Computed values

| compound | system | functional | remark | result |
|---|---|---|---|---|
| OH⁻ attack on Si(OSiH3)(SiH3)2–H (molecular model of native silicon oxide) in water with rupture of the Si–H bond | associative pathway, 3 additional explicit waters, etchant concentration 1 mol/L | PBE0-D3(BJ)/SMD//B3LYP-D4 | this method missed its lab check; in ωB97M-V/SMD it lies below a neighboring minimum, so is no barrier from that side | Gibbs free energy of the first transition state (Si-O bond formation and H transfer) relative to the separated reactants at 25 °C 36.9 kJ/mol |
| CF3COOH on clean Cu2O(111) | undissociated, 0.81 molecules/nm² | r2SCAN+rVV10 | at best metastable, as a reacted form is lower in r2SCAN+rVV10 | shortest bond from adsorbate O to surface Cu 1.91 Å; maximum change in C–O bond length upon adsorption 0.026 Å; maximum change in C–C bond length upon adsorption -0.008 Å; maximum change in C–F bond length upon adsorption -0.005 Å |
| GaN(10-10), with one NH2 on each top Ga and one H on each top N | surface N atom (bonded to H and 3 Ga; donating an H bond to N; 1.8 Å below the surface's top heavy atom; one of 6 alike) | r2SCAN ΔSCF on r2SCAN+rVV10 geometries | its lab check passed, but had no case like this | N 1s binding energy (referenced to the vacuum level, calibrated to one measured line) 401.97 eV; EB(N 1s) − EB(substrate N 1s) 0.90 eV; initial-state N 1s chemical shift referenced to the substrate signal 0.29 eV; N 1s core-level shift from the substrate line (final-state part only) 0.61 eV |
| uncovered (0001) face of ruthenium | C atom (bonded to H, O and 2 C) of intact adsorbed AlMe2(OiPr), surface coverage 0.99 nm⁻² | RPBE ΔSCF on r2SCAN+rVV10 geometries | its lab check passed, but had no case like this; at best metastable, as a reacted form is lower | EB(C 1s) (EF = 0, calibrated to one experimental line) 286.06 eV |
| Ti at the Σ17 (530)[001] symmetrical tilt grain boundary in body-centred cubic Mo | X_Mo substitutional at the GB, distance to GB plane 3.0 Å, one X atom per 0.87 nm² | DFT (r2SCAN) | this method missed its lab check | segregation energy relative to a substitutional site in bulk Mo (negative = favorable segregation) 0.08 eV |
| aqueous Si-Si cleavage reaction between HF and the Si(SiH3)2(OH)-SiH3 cluster model of silicon | associative pathway, 6 additional explicit waters, etchant concentration 1 mol/L | PBE0-D3(BJ)/SMD//B3LYP-D4 | this method missed its lab check; the change with temperature is unreliable | log10 of the Eyring rate constant per bond (s⁻¹) at 80 °C and 1 M etchant -3.4 |
| elementary step SiH4* → SiH3* + H* on the Si termination of tetragonal MoSi2(112) at 14.5 nm⁻² F precoverage | slab area 1.24 × 10⁻¹⁴ cm² per cell | r2SCAN+rVV10//rev-vdW-DF2 | not checked against measurements; the surface itself rearranges; the layer rearranges into a higher form than its reference, and a lower one may exist; an adsorbed state may be short-lived; the layer has a lower arrangement that the search missed; may include a further rebuilding of the surface | ΔE_rxn (species adsorbed separately) 0.05 eV |
| reaction Co(iPr-dad)2* → Co(CH3CH(CH3)NCHCHNC(CH3)CH3)(iPr-dad)* + H* on Al/Co-terminated CoAl(110) | iPr-dad: 1,4-diisopropyl-1,4-diazabutadiene | RPBE//rev-vdW-DF2 | this method puts whole depositions too far uphill; the program warned about an electronic state | ΔE_rxn (species adsorbed separately) -1.59 eV |
| cubic aluminium phosphide | As_Al defect, BTE-RTA, T = 300 K, q = +2, n_def = 1e20 cm⁻³, carrier-phonon scattering not included | r2SCAN + T-matrix and Boltzmann transport | this method missed its lab check on dopants that give free carriers; the defect's scattering is probably a little low | phonon frequency at 50% thermal conductivity accumulation 2.4 THz; phonon MFP at 50% thermal conductivity accumulation 230 nm |
| clean (110) facet of W | reaction MoCp2H2 → C10H11Mo* + H* (by C-H scission; MoCp2H2 = bis(cyclopentadienyl)dihydridomolybdenum) at a full inhibitor layer of acetylacetone (enol) (bound by Hacac → C5H7O2* + ½ H2; 2.7 per nm²), 1.48 nm² of surface per supercell | r2SCAN+rVV10 | the inhibitors move aside, over an unknown barrier | Bader charge of the reacting W atom at the transition state 0.32 e; Bader charge of the reacting C atom at the transition state -0.28 e; Bader charge of the reacting H atom at the transition state -0.14 e |
| Si(111) with every top Si atom bearing a single Cl | etch step (*Si)2SiCl2 + F2(g) → (*Si)SiCl2F + *SiF (F2 breaking the Si-Si back bond; once the site has reacted with 1 Cl2), periodic surface cell, 1.15 nm² in area | transition-state theory on HSE06-D3(BJ)//r2SCAN+rVV10 | r2SCAN+rVV10 missed its lab check on barriers; a lower path may exist; a structure isn't fully relaxed; an adsorbed atom starts beneath the surface; includes the strain of a crowded layer | log10 of the gas-surface reaction rate per open site in s⁻¹ at 1 Torr and 25 °C, gas phase as the initial state -9.9; log10 of the gas-surface reaction rate per open site in s⁻¹ at 1 Torr and 250 °C, gas phase as the initial state -4.1; log10 of the gas-surface reaction rate per open site in s⁻¹ at 1 Torr and 600 °C, gas phase as the initial state -0.9 |
| gaseous Mo(NtBu)(NMe2)⁻ | anion of: (tert-butylimido)(dimethylamido)molybdenum | ωB97M-V//ωB97X-D3(BJ) | - | ground-state 2S + 1 value 3 |